When monoclinic CdAl₅ (P2/m) is calculated with GGA-PBE, the minimum nearest-neighbour distance is 2.785 angstrom.
We ran GGA-PBEsol on monoclinic HfMoAs₄ (Cm) and found that its minimum nearest-neighbour distance is 2.460 angstrom.
When monoclinic sodium hydroxide is calculated with GGA-PBEsol, the minimum nearest-neighbour distance is 0.976 angstrom.
When monoclinic PtPdSi₂ (P2₁/m) is calculated with GGA-PBE, the minimum nearest-neighbour distance is 2.444 angstrom.
When monoclinic LaYSc₂O₆ (Cm) is calculated with GGA-PBEsol, the minimum nearest-neighbour distance is 1.987 angstrom.
We ran GGA-PBE on monoclinic NiCu₅ (P2/m) and found that its minimum nearest-neighbour distance is 2.525 angstrom.
When SnGeTe2 (Cm) is calculated with GGA-PBEsol, the minimum nearest-neighbour distance is 2.871 angstrom.
When monoclinic GeSi₃C (Cm) is calculated with GGA-PBEsol, the minimum nearest-neighbour distance is 1.891 angstrom.
When Mg5Cd (C2/m) is calculated with GGA-PBE, the minimum nearest-neighbour distance is 3.112 angstrom.
When InAl2PAs2 (Cm) is calculated with GGA-PBEsol, the minimum nearest-neighbour distance is 2.370 angstrom.
We ran GGA-PBEsol on monoclinic AgCuIn₆ (C2/m) and found that its minimum nearest-neighbour distance is 2.627 angstrom.
We ran GGA-PBEsol on monoclinic zirconium titanate (C2/m) and found that its minimum nearest-neighbour distance is 1.920 angstrom.
When monoclinic Sn₄Ge₃ (C2/m) is calculated with GGA-PBEsol, the minimum nearest-neighbour distance is 2.801 angstrom.
When monoclinic Nb₄V₂C₃ (C2/m) is calculated with GGA-PBE, the minimum nearest-neighbour distance is 2.054 angstrom.
We ran GGA-PBEsol on monoclinic Ti₂GaSeS₂ (C2) and found that its minimum nearest-neighbour distance is 2.449 angstrom.
We ran r²SCAN on monoclinic Sr₄CuCoN₄ (C2/m) and found that its minimum nearest-neighbour distance is 1.669 angstrom.
We ran GGA-PBEsol on monoclinic YSc₂In₃N₆ (C2/m) and found that its minimum nearest-neighbour distance is 2.191 angstrom.
When monoclinic KLaC₂O₆ (Cm) is calculated with GGA-PBEsol, the minimum nearest-neighbour distance is 1.250 angstrom.
When monoclinic KVSe₂ (C2/c) is calculated with GGA-PBEsol, the minimum nearest-neighbour distance is 2.351 angstrom.
We ran r²SCAN on monoclinic ScIn₂AlN₄ (Cm) and found that its minimum nearest-neighbour distance is 1.906 angstrom.
When monoclinic Na₃Pb₂ (C2/m) is calculated with DFT-LDA, the minimum nearest-neighbour distance is 3.243 angstrom.
When monoclinic AuGaO₃ (Cc) is calculated with GGA-PBEsol, the minimum nearest-neighbour distance is 1.894 angstrom.
When IrPtSi2 (P21/m) is calculated with GGA-PBEsol, the minimum nearest-neighbour distance is 2.391 angstrom.
When beta-yttrium pyrosilicate (C2/m) is calculated with GGA-PBEsol, the minimum nearest-neighbour distance is 1.633 angstrom.
When monoclinic HfTi₂ (C2/m) is calculated with GGA-PBE, the minimum nearest-neighbour distance is 2.865 angstrom.
When monoclinic MgSn₂O₃ (P2₁/m) is calculated with GGA-PBE, the minimum nearest-neighbour distance is 1.990 angstrom.
We ran GGA-PBEsol on monoclinic SrZn₂N₂ (P2/m) and found that its minimum nearest-neighbour distance is 1.894 angstrom.
We ran r²SCAN on CaC2-II (C2/c) and found that its minimum nearest-neighbour distance is 1.252 angstrom.
We ran GGA-PBEsol on monoclinic Ge₅C₃ (Cm) and found that its minimum nearest-neighbour distance is 1.530 angstrom.
We ran GGA-PBE on monoclinic BaSbCl (Cc) and found that its minimum nearest-neighbour distance is 2.795 angstrom.
We ran GGA-PBEsol on CuZr2 (C2/m) and found that its minimum nearest-neighbour distance is 2.496 angstrom.
When monoclinic In₆As₅Sb (Cm) is calculated with GGA-PBEsol, the minimum nearest-neighbour distance is 2.621 angstrom.